[r2SCAN+rVV10] hydroxylated monoclinic HfO2(-111), with 2.3 terminal OH and 2.3 bridging OH per nm², band of the symmetric Hf-O stretch of O bonded to two Hf and Mo (mixed with the antisymmetric Mo-F stretch of F bonded to Hf and Mo; Hf-O stretch of OH bonded to two Hf; one mode per cell) at the reacting site before the step O-MoF5* + H2O → O-MoF4(OH)* + HF (earlier: MoF6 binds at O-H and loses F as HF), 1.3 nm² cell (remark: not checked against measurements; other bonds also changed, which the equation doesn't show; less sure, as it couples to atoms that were held): infrared intensity (per cell, field normal to the surface) = 0.0 km/mol
[DFT (PBEsol)] α-cristobalite SiO2(101) with 4.9 single silanols per nm², band of the umbrella of CH3 bonded to Si (3 modes per cell) at the reacting site before the step O-SiMe3* + AlMe3 → O-AlMe2* + SiMe4 (earlier: SiMe3(NMe2) binds at O-H and loses NMe2 as HNMe2), 1.6 nm² cell (remark: not checked against measurements): infrared intensity (per cell, field normal to the surface) = 20 km/mol
[rev-vdW-DF2] otherwise H-terminated Ge(001)-2×1, band of the rock of GeH3 bonded to Ge (4 modes per cell) at the reacting site after the step Ge2H6(g) → GeH3* + GeH3* (at the two atoms of one dimer (bare Ge and bare Ge)), 2.6 nm² supercell (remark: not checked against measurements; the product may have lower forms): infrared intensity (per cell, field normal to the surface) = 0.5 km/mol
[rev-vdW-DF2] (2×1)-reconstructed Si(100) surface with each dimer atom capped by a single H, band of the skeletal bend at C bonded to two C and O (mixed with the rock of CH3 bonded to C; antisymmetric Ir-O stretch of O bonded to C and Ir; the 2nd highest in wavenumber of 4 such; 6 modes per cell) at the reacting site after the step Si-H* + Ir(acac)3 → Si-Ir(acac)2* + Hacac, 1.2 nm² supercell (remark: not checked against measurements; the product may have lower forms): infrared intensity (per cell, field normal to the surface) = 1.5 km/mol
[rev-vdW-DF2] clean Ru(0001), band of the antisymmetric Ga-C stretch of CH3 bonded to Ga (one mode per cell) at the reacting site after the step GaMe3 → GaMe2* + Me*, 1.0 nm² supercell (remark: not checked against measurements; the product may have lower forms): infrared intensity (per cell, field normal to the surface) = 0.3 km/mol
[DFT (PBEsol)] InGaZnO4 (amorphous, surface OH: 6.9 nm⁻²), band of the bend of OH bonded to two Zn (mixed with the bend of OH bonded to Ga; the higher in wavenumber of 2 such; one mode per cell) at the reacting site before the step O-H* + O-SiH2(NHtBu)* → (O)2SiH2* + tBuNH2 (earlier: SiH2(NHtBu)2 binds at O-H and loses NHtBu as tBuNH2), 1.2 nm² supercell (remark: not checked against measurements; one small patch, and a learned potential made the glass; rough, from few k-points): infrared intensity (per cell, summed over both in-plane directions) = 140 km/mol
[rev-vdW-DF2] α-Al2O3(0001) (hydroxylated, bridging OH: 15.3 nm⁻²), band of the skeletal bend at CH bonded to two C and Ru (mixed with the antisymmetric Ru-C stretch of CH bonded to two C and Ru; one mode per cell) at the reacting site after the step O-H* + Ru(EtCp)2 → O-Ru(EtCp)* + EtCpH, 1.4 nm² supercell (remark: not checked against measurements; the product may have lower forms): infrared intensity (per cell, field normal to the surface) = 3.0 km/mol
[r2SCAN+rVV10] β-Si3N4(0001) with 6.0 NH2 and 6.0 NH per nm², band of the wag of NH2 bonded to Hf and Si (the 4th highest in wavenumber of 4 such; one mode per cell) at the reacting site after the step N-H* + HfBr4 → N-HfBr3* + HBr, 1.5 nm² cell (remark: not checked against measurements; the product may have lower forms; less sure, as it couples to atoms that were held): infrared intensity (per cell, field normal to the surface) = 7.4 km/mol
[r2SCAN+rVV10] clean Mo(110), band of the scissor of CH2 bonded to C and three Mo (one mode per cell) at the reacting site before the step Et* + H* → C2H6 (earlier: C2H6 dissociates at a bond to H), 1.1 nm² supercell (remark: not checked against measurements): infrared intensity (per cell, field normal to the surface) = 0.7 km/mol
[DFT (PBEsol)] AlN(10-10) fully covered with Al–NH2 and N–H groups (one adsorbate per top-layer Al or N), band of the N-H stretch of NH bonded to Al and Hf (one mode per cell) at the reacting site after the step N-H* + N-Hf(NH2)3* → (N)2Hf(NH2)2* + NH3 (earlier: HfCl4 binds at N-H and loses Cl as HCl, then NH3 replaces the grafted group's Cl with NH2, releasing HCl (three times)), 0.9 nm² supercell (remark: not checked against measurements; the product may have lower forms): infrared intensity (per cell, field normal to the surface) = 0.3 km/mol
[r2SCAN+rVV10] mixed adlayer of H2S, SH and H on sphalerite-structure ZnS(110), formed by adsorbing one molecule per top-layer Zn and dissociating a third of the molecules, band of the Zn-S stretch of SH bonded to Zn (one mode per cell) at the reacting site before the step S-H* + MoO2Cl2 → S-MoO2Cl* + HCl, 1.2 nm² supercell (remark: not checked against measurements; less sure, as it couples to atoms that were held): infrared intensity (per cell, field normal to the surface) = 5.6 km/mol
[r2SCAN+rVV10] bare Si0.5Ge0.5(001)-2×1, band of the Si-H stretch of SiH bonded to two Ge and Si (one mode per cell) at the reacting site after the step SiH3CH3(g) → SiH2CH3* + H* (at the two atoms of one dimer (bare Si and bare Si)), 2.5 nm² supercell (remark: not checked against measurements; the product may have lower forms): infrared intensity (per cell, field normal to the surface) = 12 km/mol